DFT results

When TiGaF6 [R-3] is calculated with DFT (LDA), the density of states within about 0.4 eV of the Fermi level is 0.518 states/eV per atom, the spin polarisation near the Fermi level is 96.85 % and the largest spin moment on one atom is 0.880 μB.
When the (110) surface of TaO2 [I41/a] (3.4 Å film) is calculated with SG4, the density of states within about 0.2 eV of the Fermi level is 0.501 states/eV per atom.
We ran DFT-PBEsol on Pd substituting for Ni in Ni3In [P63/mmc] (1 in 18) and found that its density of states within about 0.4 eV of the Fermi level is 1.156 states/eV per atom, its spin polarisation near the Fermi level is -19.25 % and its largest spin moment on one atom is 0.204 μB.
When the (100) facet of Ga3PtSr [I4mm] (13.1 Å thick film) is calculated with DFT-HSE06 (remark: doubtful: it includes the strain energy of another functional's geometry), the surface energy is 0.93 J/m².
We ran DFT (LDA) on SnZrCl6 [R-3] and found that its computed widest gap near the Fermi level is 2.097 eV and its computed gap between filled and empty levels is 2.097 eV.
We ran DFT (LDA) on a neutral Ge antisite on the Si site (site 4 of 7) in GeSi13 [P1] (supercell of 42 atoms, under germanium-rich conditions) (remark: doubtful: it includes the strain energy of another functional's geometry) and found that its formation energy is 0.02 eV.
We ran DFT-r2SCAN on Li incorporated on the Si sublattice in alpha-quartz silica [P3_221] (doped with 8.33% lithium) and found that its net spin moment of the cell is 3 μB and its largest spin moment on one atom is 0.669 μB.
We ran DFT-PBEsol on the (100) surface of RbSrSb [P4/nmm] (11.2 Å film) and found that its ionization potential is 3.05 eV.
We ran DFT-r2SCAN on Bi incorporated on the Sb sublattice in Sc4SbTe3 [Cmmm] (substitution level 1/4) and found that its substitution energy is 0.72 eV.
When Ag incorporated on the Cd sublattice in Hg3CdSTe3 [Amm2] (substitution level 1/4) is calculated with DFT (LDA), the computed gap between filled and empty levels is 0.000 eV.
When Hf incorporated on the Co sublattice in ZrCo2Si2 [I4/mmm] (substitution level 1/10) is calculated with DFT (LDA), the density of states within about 0.4 eV of the Fermi level is 0.583 states/eV per atom.
When NbSn2 [I4/mmm] is calculated with DFT-HSE06 (remark: doubtful: it includes the strain energy of another functional's geometry), the formation energy is -0.11 eV per atom.
We ran MGGAC on the (100) surface of MgHg4SeTe4 [Imm2] (4.6 Å film) and found that its ionization potential is 5.59 eV.
When a neutral Bi vacancy in Sr2Au3Bi [Fmmm] (36-atom cell) is calculated with DFT-HSE06, the density of states within about 0.4 eV of the Fermi level is 0.320 states/eV per atom.
When a neutral Y vacancy in Y2PdAg [P4/mmm] (32-atom cell, from the pure elements) is calculated with DFT-PBEsol, the formation energy is 1.85 eV.
We ran r2SCAN+rVV10 on AlCrTaC [P-6m2] and found that its net magnetic moment is 0.47 μB per atom.
We ran vdW-DF2 on the (100) facet of SnBe2GeP4 [I-4] (10.5 Å thick film) (remark: doubtful: it includes the strain energy of another functional's geometry) and found that its surface energy is 0.91 J/m².
We ran DFT-HSE06 on the (100) surface of In2AlPAs2 [I-4m2] (8.3 Å film) and found that its ionization potential is 5.56 eV.
When a (0001) film of NbCo3 (about 14 Å thick, with Ir for the outermost Co) is calculated with DFT-PBEsol (remark: doubtful: the result may have an error that comes from the set-up or the analysis), the distance from a replaced site to the nearest atom of the rest of the film is 2.547 Å.
When Ga4Ag6Ca [P-6m2] is calculated with DFT-PBEsol, the density of states within about 0.4 eV of the Fermi level is 0.360 states/eV per atom.
We ran DFT-r2SCAN on a neutral F vacancy in α-PbO2-type manganese(II) fluoride (24 atoms/cell) and found that its net spin moment of the cell is 1 μB and its largest spin moment on one atom is 4.458 μB.
When Mo substituting for Ta in KGeTaS5 [P-1] (1 in 6) is calculated with DD-r2SCANH (remark: doubtful), the computed widest gap near the Fermi level is 1.338 eV.
We ran DFT-r2SCAN on NiMnPdCo [C2/m] and found that its density of states within about 0.4 eV of the Fermi level is 0.738 states/eV per atom, its spin polarisation near the Fermi level is -40.13 % and its largest spin moment on one atom is 3.495 μB.
When In4Au8Zr5Hf3 [Amm2] is calculated with DFT-PBEsol, the density of states within about 0.4 eV of the Fermi level is 0.572 states/eV per atom, the shear modulus (Hill average) is 62.00 GPa, the Young's modulus (Hill average) is 162.6 GPa, the highest zone-centre vibration of the computed cell is 205.4 cm⁻¹, the energy of mixing from Hf2Au2In and Zr2Au2In in the P42/mnm structure is 0.977 meV/atom and the Poisson's ratio (Hill average) is 0.311.
When a neutral Ag interstitial in AgCu2BiF8 [I422] (24-atom cell) is calculated with DFT-HSE06, the computed gap between filled and empty levels is 0.000 eV, the net spin moment of the cell is 3 μB and the largest spin moment on one atom is 0.658 μB.
We ran HISS+SOC on the (100) surface of Zn3SSe2 [I-4m2] (5.9 Å film) and found that its electron affinity is 3.21 eV.
We ran DFT-PBEsol on CsLiCdTe2 [I-4m2] and found that its computed band gap is 1.54 eV.
We ran DFT-r2SCAN on Hf4SiGe3 [Pm-3m] and found that its density of states within about 0.4 eV of the Fermi level is 0.231 states/eV per atom, its shear modulus (Hill average) is 54.36 GPa, its Young's modulus (Hill average) is 142.3 GPa, its energy of mixing from HfSi and HfGe in the Fm-3m structure is 1.225 meV/atom, its Poisson's ratio (Hill average) is 0.309 and its longitudinal speed of sound in a polycrystal is 4.397 km/s.
When Br substituting for Te in Sb2Se2Te [R3m] (1 in 7) is calculated with rVV10, the substitution energy is -0.44 eV.
When the (10-10) facet of Mn2Ge [P6_3/mmc] (3.6 Å thick film) is calculated with DFT-r2SCAN (remark: doubtful: it includes the strain energy of another functional's geometry), the surface energy is 1.20 J/m².
When the (001) facet of YGeBi [Cmcm] (6.2 Å thick film) is calculated with r2SCAN+rVV10+SOC (remark: doubtful), the density of states within about 0.2 eV of the Fermi level is 0.618 states/eV per atom.
We ran DFT-PBEsol on Ag2Ca4Sr [P2_1/m] (remark: without LO-TO splitting) and found that its highest zone-center phonon frequency is 231 cm⁻¹.